crystal; space group; system; theory; remark; result; measured
La2Zr2O7; Fd-3m, No. 227; -; HISS; -; calculated energy gap 6.5 eV; -
Rb2Au2HfTe4; C2/m, No. 12; -; PBEsol; -; E_form -0.6 eV/atom; -
MnCu4Hg5; P4/mmm, No. 123; (001)-plane biaxial strain: +2.4%, cell clamped out of plane; r2SCAN; -; total magnetic moment per atom 0.4 Bohr magnetons per atom; -
Pb2HgSnTe4; P2/m, No. 10; -; r2SCAN; -; mean distance between the mercury site and the 6 closest atoms 3.132 Å; -
AgZn5; F-43m, No. 216; -; HSE06; -; E_form 0.0 eV/atom; -
Zr2VS4Te2; Cm, No. 8; applied [010]–[001] shear of +3%; r2SCAN+D3(BJ); -; "average nearest-neighbor distance 2.542 Å; shortest S nearest-neighbour distance 2.363 Å; longest S bond length in the first coordination shell 2.570 Å"; -
Zr4P3O; Cmmm, No. 65; -; HSE06; -; calculated energy gap 0.0 eV; -
Pr2O3; P-3m1, No. 164; (11-20)-plane biaxial strain: -3.6%, cell clamped out of plane; PBEsol; -; calculated energy gap 0.0 eV; unstrained Pr2O3 (hexagonal, P-3m1): band gap 3.8 eV
CuAl2AsSe2; I-4m2, No. 119; -; r2SCAN; -; "crystallographic density D_x 4.403 g/cm^3; average nearest-neighbor distance 2.424 Å; lattice constant a 3.954 Å; unit-cell edge length c 16.91 Å; mean distance between the arsenic site and the 4 closest atoms 2.438 Å"; -
HfNbRuNi; P4mm, No. 99; -; LDA; doubtful; D(E) averaged from about 0.2 eV below to about 0.2 eV above E_F 0.970 states/eV per atom; -
TeSe3O; P1, No. 1; at p = 2 GPa; PBEsol; doubtful; orientationally averaged effective hole mass (harmonic average) 0.572 mₑ; -
H2CdF4; C2/m, No. 12; at p = 7.5 GPa; LDA; -; calculated energy gap 4.8 eV; -
LaBiAl2O6; P-3m1, No. 164; -; PBEsol; -; E_form -2.6 eV/atom; -
tetragonal SrHfO3; I4/mcm, No. 140; +0.75% [110] uniaxial strain; HSE06; -; "lattice constant a 5.749 Å; unit-cell edge length c 8.241 Å; crystallographic density D_x 7.659 g/cm^3; average nearest-neighbor distance 2.178 Å; shortest Hf nearest-neighbour distance 2.060 Å; longest Hf bond length in the first coordination shell 2.080 Å"; unstrained SrHfO3 (orthorhombic perovskite, Pnma): density 7.6 g/cm³
ScIn2Al2N5; R3m, No. 160; -; PBEsol; -; volume 13 Å³ per atom; -
VW8; I4/mmm, No. 139; -; PBEsol; -; "lattice constant a 9.404 Å; unit-cell edge length c 3.137 Å; crystallographic density D_x 18.21 g/cm^3; average nearest-neighbor distance 2.703 Å"; -